DFT results

Task: estimate the DFT-PBEsol result for the band of the Si-O stretch of OH bonded to Si (mixed with the bend of OH bonded to Si; motion of the slab's own bonds; 6 modes per cell) at the reacting site before the step Mo(CO)6 → Mo(CO)5* + CO on hydroxylated (101) face of α-cristobalite SiO2 with 4.9 OH nm⁻² present as single silanols (cell area 1.6 nm²) (remark: such values missed their lab check in r2SCAN+rVV10).
Answer: intensity-weighted average harmonic wavenumber 905 cm-1

Task: estimate the DFT-PBEsol result for the band of the scissor of NH2 bonded to Si (3 modes per cell) at the reacting site before the step N-H* + Ru(EtCp)(dmpd) → N-Ru(EtCp)* + Hdmpd (dmpd = 2,4-dimethylpentadienyl) on β-Si3N4(0001) with NH2 and NH coverages of 6.0 and 6.0 nm⁻² (cell area 1.5 nm²) (remark: such values missed their lab check in r2SCAN+rVV10).
Answer: intensity-weighted average harmonic wavenumber 1443 cm-1

Task: estimate the r²SCAN+rVV10 result for the band of the O-H stretch of OH bonded to Ga (one mode per cell) at the reacting site before the step O-H* + HfCl4 → O-HfCl3* + HCl on amorphous InGaZnO4 slab bearing 6.9 OH per square nanometer of surface (cell area 1.2 nm²) (remark: such values missed their lab check in r2SCAN+rVV10; one small patch, and a learned potential made the glass).
Answer: harmonic vibrational wavenumber ν̃ 3814 cm-1, Morse-corrected vibrational frequency 3628 cm-1 and vibrational wavenumber in the harmonic approximation with hydrogen exchanged for deuterium 2776 cm-1

Q: What does rev-vdW-DF2 give for the band of the skeletal bend at N bonded to two C, Hf and Si (mixed with the skeletal bend at Si bonded to N and three Si; Hf-N stretch of N bonded to two C, Hf and Si; one mode per cell) at the reacting site after the step HfCp(NMe2)3 → Hf(C5H5)(NMe2)2* + NMe2* on clean p(2×2)-reconstructed Si(100) surface with asymmetric dimers (cell area 1.2 nm²) (remark: the product may have lower forms)?
A: The harmonic vibrational wavenumber ν̃ is 473 cm-1.

Q: What does rev-vdW-DF2 give for the band of the rock of CH2 bonded to C and two Ru (mixed with the twist of CH2 bonded to C and two Ru; wag of CH2 bonded to C and two Ru; the 2nd highest in wavenumber of 3 such; one mode per cell) at the reacting site after the step Et* → CH2=CH2* + H* (earlier: Et is adsorbed alone) on clean (0001) surface of ruthenium (cell area 1.0 nm²) (remark: such values missed their lab check in r2SCAN+rVV10; the product may have lower forms)?
A: The harmonic vibrational wavenumber ν̃ is 758 cm-1.